Simulation summary

Compound	System	Functional	Remark	Result
amorphous oxide of In and Ga in the atomic ratio 1:5	O atom (bonded to 3 Ga; 3.06 Å from the defect) at an O vacancy holding one H (charge +1; as H on metal; the missing O was bonded to 3 Ga; nearest metals Ga at 1.9 Å, Ga at 2.1 Å, Ga at 2.3 Å, In at 3.0 Å and Ga at 3.4 Å)	DFT-r2SCAN	such values missed their lab check; a learned potential made the glass	C_Q (e²qQ/h) of ¹⁷O 7.42 MHz; η (EFG) 0.11
oxygen vacancy (V_O) close to the interface between amorphous Al2O3 and amorphous In3GaZn2O8	3-coordinated site (all Al) in amorphous Al2O3, 1.2 Å away from interface 1	DFT-r2SCAN	one site in one model; shallow levels aren't counted; a lower structure may be missing	Fermi-level-independent charge state in the band gap of amorphous In3GaZn2O8 2 e
amorphous InGaZnO4	O atom (bonded to 1 In and 3 Zn; 2.56 Å from the defect) at interstitial H (charge -1; as H on metal; nearest metals Zn at 1.8 Å, Ga at 1.8 Å, In at 2.1 Å, In at 2.7 Å and Zn at 3.1 Å)	DFT-r2SCAN	such values missed their lab check; a learned potential made the glass; usually not the lowest form at this charge; the sign means little, as η is near 1	C_Q (e²qQ/h) of ¹⁷O 2.07 MHz; η (EFG) 0.97
homogeneous gas-phase protolytic reaction between MoOF4 and N2H4 producing MoO(NH2NH)F3 and HF	-	ωB97M-V//ωB97X-D3(BJ)	this method missed its lab check on transition metals' reaction enthalpies	heat of reaction ΔH at 298 K -6.3 kJ/mol; ΔG_r at 1 bar and 100 °C 2.4 kJ/mol; ΔG_r at 1 bar and 200 °C 4.4 kJ/mol; ΔG_r at 1 bar and 300 °C 6.2 kJ/mol; ΔG_r at 1 bar and 400 °C 7.8 kJ/mol
hydroxylated monoclinic HfO2(-111), with 2.3 terminal OH and 2.3 bridging OH per nm²	Hf atom (in Br3Hf; bonded to 3 Br, and to 3 O of the surface) of reacted HfBr4 (split into Br3Hf (on Hf and O) and Br (on Hf)), coverage 0.76 per nm²	HSE06 ΔSCF on r²SCAN+rVV10 geometries	its lab check passed, but had no case like this; its calibration, in a metal, may not carry over; other products may be lower; less sure for a transition metal in a compound	binding energy E_b of the hafnium 4f7/2 level with respect to the vacuum level of the surface without adsorbates (calibrated to one measured line) 22.21 eV
dissociation step *CHCO → *CH + *CO on the (0001) facet of Co	-	rev-vdW-DF2	not checked against measurements	reaction energy with each species adsorbed separately -0.47 eV
NH2/H-terminated Si(100)-(2×1) (one of each per dimer, all NH2 on the same side of the dimer row)	reaction N-H* + BCl3 → N-BCl2* + HCl (first ligand exchange), lateral cell size 1.18 nm²	r²SCAN+rVV10	-	change in outward dipole moment per cell from the pre-reaction to the post-reaction surface (any gaseous product removed) -0.16 e Å
N vacancy near the pseudomorphic Al0.25Ga0.75N/GaN(0001) interface	4.2 Å into the GaN from interface 1 (Ga-face (0001) GaN against Al0.25Ga0.75N), site bonded to 4 Ga	HISS	one site in one model; the same calculation in HSE06 missed its lab check	(+3/+1) charge transition level above the VBM of GaN 0.90 eV; (+1/0) charge transition level above the VBM of GaN 3.62 eV; (0/-1) charge transition level above the VBM of GaN 3.67 eV
polar Pca2₁ phase of HfO2 with 3.12 cat.% Mg and compensating vacancies on 1.56% of O sites	Hf31MgO63 SQS supercell, one configuration, matched to the polar phase's (001) plane at 0% biaxial strain, own lowest-energy orientation	r²SCAN+rVV10	-	effective coordination number of magnesium 5.6; d_mean(Mg), bond length 2.106 Å; effective coordination number of hafnium 6.7; d_mean(Hf), bond length 2.128 Å; effective coordination number of oxygen 3.4; d_mean(O), bond length 2.127 Å
rupture of the Si–Ge linkage of Si(GeH3)(OH)2-GeH3 (a molecular model of SiGe) on attack by HF together with HCl in water	associative reaction path, 1 M etchant as a preformed complex, 3 added explicit waters	r²SCAN-D4/SMD//B3LYP-D4	this method missed its lab check; ωB97M-V's barriers for Ge and SiGe are far above those from measured etch rates	free energy of activation ΔG_act (25 °C, max. rise from reactants or any prior minimum) 69.0 kJ/mol; common logarithm of the transition-state theory (TST) rate per bond per second with 1 molar pre-associated etchant at 25 °C 0.7
substitutional F at the Si site 3.4 Å below the Si/Ti-terminated TiSi(210) surface	axes b < c < a	RPBE on rescaled rev-vdW-DF2 geometries	the same calculation in rev-vdW-DF2 missed its lab check on pure metals	reaction energy for substituting F for Si, consuming HF(g) and yielding ½ H2(g) and Si(s) 1.64 eV; segregation energy relative to the equivalent site 5.0 Å below the surface (negative if this site is favored) -0.13 eV
amorphous 3:1:1 indium-gallium-zinc oxide	O atom (bonded to 1 In, 1 Ga and 1 Zn; 2.00 Å from the defect) at interstitial H (charge -1; as a hydroxyl; nearest metals Ga at 2.4 Å, Zn at 2.7 Å, Ga at 2.8 Å, Zn at 2.8 Å and Zn at 3.0 Å)	DFT-r2SCAN	such values missed their lab check; a learned potential made the glass; it may ionize in a larger cell; metals trap two of the electrons, and in HSE06 such forms are almost never as stable as charge +1; includes a lasting rearrangement of the glass	C_Q (e²qQ/h) of ¹⁷O 3.91 MHz; η (EFG) 0.67
bare Ru(0001)	Si atom (in ClSi; bonded to Cl, and to 3 Ru of the surface) of reacted Si2Cl6 (split into ClSi (on Ru), 3 × Cl (on Ru) and Cl2Si (on Ru)), coverage 0.99 per nm²	PBEsol ΔSCF on r²SCAN+rVV10 geometries	its lab check passed, but had no case like this; other products may be lower	Si 2p3/2 core-level binding energy (CLBE, Fermi-level reference, aligned to one measured peak) 99.97 eV
gas-phase reaction TiMe4 + H2O → TiMe3(OH) + CH4	-	r²SCAN-D4//PBE0-D3(BJ)	not checked against measurements; the barrier from the reactants' complex may be much higher	H_TS − ΣH(separated reactants) at 298 K, one step -1.9 kJ/mol
ReO2Cl2⁺ + Cl + 2e⁻ channel in electron ionization of gaseous ReO2Cl3	-	r²SCAN-D4//ωB97X-D3(BJ)	not checked against measurements	thermodynamic threshold energy at 0 K 10.82 eV
single iridium adatom on copper (100) subjected to 3% in-plane biaxial compression	-	transition-state theory on RPBE with r²SCAN+rVV10's prefactor	not checked against measurements; the prefactor is assumed, and may be tenfold off	single-path rate of place exchange between adatom and surface atom at 25 °C 4.3 s⁻¹; single-path rate of place exchange between adatom and surface atom at 100 °C 1000 s⁻¹; single-path rate of place exchange between adatom and surface atom at 250 °C 530000 s⁻¹; single-path rate of place exchange between adatom and surface atom at 400 °C 1.7e+07 s⁻¹
gaseous VO2F	name: fluorodioxovanadium	binary-encounter-Bethe (BEB) theory on Hartree-Fock orbitals with an ωB97M-V threshold	not checked against measurements; its ionization threshold is unsure; Hartree-Fock's electronic state may differ from DFT's	peak total electron-impact ionisation cross-section 6.40 Å²; electron energy at the peak of the ionisation cross section 108 eV
gas-phase dissociation TeH(OSiMe3) → Te(OSiMe3) + H	-	PBE0-D3(BJ)//ωB97X-D3(BJ)	not checked against measurements	bond strength (BDE, 0 K) 2.52 eV
N dangling bond bonded to three Ga in the Al2SiO5/GaN(0001) interfacial region	1.1 Å into the GaN from interface 2, the N face, (000-1), of GaN against Al2SiO5, total charge 0, reaction: N• + H2 → N-H + H	LC-ωPBE	one path at one site in one model; the start was held apart, and is no minimum; the released atom ends up bonded, not free; not checked against measurements	energy of the initial state with respect to the neutral dangling bond plus free H2 0.75 eV
α-Ta	substitutional Co atom	DFT-r2SCAN	the same calculation in PBEsol missed its lab check	relaxation volume ΔV_rel -7.1 Å^3; rate of change of formation energy with (110) in-plane biaxial tensile strain 86 meV/%; slope of defect formation energy vs. axial tensile strain, uniaxial stress in the [100] direction 22 meV/%
free-standing α-PbO2-type (Pbcn) TiO2(110) slab with 6 cation layers	indices defined for lattice constants 4.5, 5.5, 4.9 Å, nothing adsorbed	r²SCAN on r²SCAN+rVV10 geometries	not checked against measurements; these methods wrongly put other TiO2 phases below rutile	formation energy from the bulk rutile polymorph (P42/mnm) 195.2 meV per cation; total energy of the uncleaved crystal relative to that of bulk rutile (space group P42/mnm) -19.5 meV per cation
ZnTe	Cr interstitial defect	r²SCAN+rVV10 with HSE06 band edges	a lower state may be missing; spin-orbit coupling matters here, and is left out; less sure for a partly filled d or f shell; a charge may not be stable	(+/2+) double donor level above the valence band 0.22 eV; (+/2+) double donor level below the conduction band 2.10 eV
a-Si3N4 slab terminated by NH2 (4.3 nm⁻²) and NH (4.3 nm⁻²)	reaction N-H* + Mo(cht)(CO)3 → N-Mo(CO)3(cht·H)* (Mo(cht)(CO)3 = tricarbonyl(cycloheptatriene)molybdenum), slab cell with a surface area of 1.16 nm²	ωB97M-V//r²SCAN+rVV10	r2SCAN+rVV10 missed its lab check on barriers; a higher saddle may lie on the way; a lower path may exist; its edge-sharing tetrahedra may be unusually reactive; one patch of a glass that a learned potential made; the slab has a lower form	transition-state energy relative to the adsorbed state 1.96 eV; transition-state energy relative to the separated reactants 1.00 eV
180° ferroelectric domain wall lying in the (11-20) plane of wurtzite Al0.083Ga0.917N	armchair inversion domain wall, one random 240-site supercell	r²SCAN on r²SCAN+rVV10 geometries	not checked against measurements	domain wall energy per unit area 374 mJ/m²; mean barrier for sideways motion of the flat domain wall by one step 324 mJ/m²